Li2B in Cmcm by rev-vdW-DF2 -> density ρ 1.03 g/cc, formation energy ΔEcp relative to the most competing phases 99 meV/atom, electronic DOS g(EF) 0.25 per eV per atom
Hg4ZnAs2I4 in I-4 by r2SCAN+rVV10 -> density ρ 6.74 g/cc, formation energy ΔEcp relative to the most competing phases -13 meV/atom, E_coh per atom 1.83 eV atom⁻¹
TiRu2O6 in P21/c by r2SCAN meta-GGA -> density ρ 6.07 g/cc, formation energy ΔEcp relative to the most competing phases 32 meV/atom, E_coh per atom 5.69 eV atom⁻¹, electronic DOS g(EF) 0.23 per eV per atom
Zr2AsTe in P63/mmc by r2SCAN meta-GGA -> density ρ 7.03 g/cc, formation energy ΔEcp relative to the most competing phases -11 meV/atom, electronic DOS g(EF) 0.42 per eV per atom
Pt3AlO6 in P21/m by r2SCAN meta-GGA -> density ρ 9.96 g/cc, formation energy ΔEcp relative to the most competing phases 112 meV/atom, E_coh per atom 4.93 eV atom⁻¹, electronic DOS g(EF) 0.04 per eV per atom
NaPtH3 in Cmcm by r2SCAN meta-GGA -> density ρ 7.14 g/cc, E_coh per atom 3.00 eV atom⁻¹, electronic DOS g(EF) 0.089 per eV per atom
Re6RuC in P-6m2 by r2SCAN meta-GGA -> density ρ 19.09 g/cc, formation energy ΔEcp relative to the most competing phases 24 meV/atom, E_coh per atom 7.43 eV atom⁻¹, electronic DOS g(EF) 0.56 per eV per atom
Tb4ZrAl15 in R-3m by r2SCAN meta-GGA -> density ρ 5.01 g/cc, formation energy ΔEcp relative to the most competing phases 33 meV/atom, electronic DOS g(EF) 0.26 per eV per atom
K8Na6Cu30Au15 in P4/mmm by r2SCAN meta-GGA -> density ρ 8.17 g/cc, formation energy ΔEcp relative to the most competing phases 60 meV/atom, E_coh per atom 3.19 eV atom⁻¹, electronic DOS g(EF) 0.24 per eV per atom
B2PN in I-42d by r2SCAN meta-GGA -> density ρ 3.21 g/cc, formation energy ΔEcp relative to the most competing phases 470 meV/atom, E_coh per atom 5.60 eV atom⁻¹
ScTiSbO6 in P312 by r2SCAN meta-GGA -> density ρ 5.02 g/cc, formation energy ΔEcp relative to the most competing phases 58 meV/atom, E_coh per atom 5.90 eV atom⁻¹
TbPdSn in Pnma by r2SCAN meta-GGA -> density ρ 9.62 g/cc, formation energy ΔEcp relative to the most competing phases 7 meV/atom, electronic DOS g(EF) 0.45 per eV per atom
Ba2Sn3O8 in C2/m by r2SCAN meta-GGA -> density ρ 5.98 g/cc, formation energy ΔEcp relative to the most competing phases 46 meV/atom, E_coh per atom 5.09 eV atom⁻¹
LaAu3In2 in P63/mmc by r2SCAN meta-GGA -> density ρ 11.77 g/cc, formation energy ΔEcp relative to the most competing phases 32 meV/atom, E_coh per atom 3.78 eV atom⁻¹, electronic DOS g(EF) 0.28 per eV per atom
RbTe2O6 in R-3m by r2SCAN meta-GGA -> density ρ 5.21 g/cc, E_coh per atom 3.75 eV atom⁻¹
Gd3Ga5O12 in Ia-3d by r2SCAN meta-GGA -> density ρ 7.10 g/cc, formation energy ΔEcp relative to the most competing phases -44 meV/atom, E_coh per atom 5.79 eV atom⁻¹; vs experiment: density = 7.09 g/cm³ (garnet, 293 K)
Sc2Al5Si in P4/mmm by r2SCAN+rVV10 -> density ρ 3.17 g/cc, formation energy ΔEcp relative to the most competing phases 52 meV/atom, E_coh per atom 4.43 eV atom⁻¹, electronic DOS g(EF) 0.37 per eV per atom
Nd6WO12 in R-3 by r2SCAN meta-GGA -> density ρ 7.14 g/cc, formation energy ΔEcp relative to the most competing phases -10 meV/atom
Be6B in R-3 by r2SCAN meta-GGA -> density ρ 2.01 g/cc, formation energy ΔEcp relative to the most competing phases 299 meV/atom, E_coh per atom 3.86 eV atom⁻¹, electronic DOS g(EF) 0.18 per eV per atom
TlCu3In6SnTe13 in R3 by r2SCAN+rVV10 -> density ρ 5.92 g/cc, E_coh per atom 3.10 eV atom⁻¹
ZrVGe in I4/mmm by r2SCAN meta-GGA -> density ρ 6.94 g/cc, formation energy ΔEcp relative to the most competing phases -87 meV/atom, E_coh per atom 5.50 eV atom⁻¹, electronic DOS g(EF) 0.34 per eV per atom
ScTaO4 in I-4m2 by r2SCAN meta-GGA -> density ρ 6.10 g/cc, formation energy ΔEcp relative to the most competing phases 31 meV/atom, E_coh per atom 7.34 eV atom⁻¹
La3ThSi8 in P6/mmm by r2SCAN meta-GGA -> density ρ 5.66 g/cc, formation energy ΔEcp relative to the most competing phases 30 meV/atom, E_coh per atom 5.25 eV atom⁻¹, electronic DOS g(EF) 0.65 per eV per atom
Nd2SnS4 in I-42d by r2SCAN meta-GGA -> density ρ 5.50 g/cc, formation energy ΔEcp relative to the most competing phases 67 meV/atom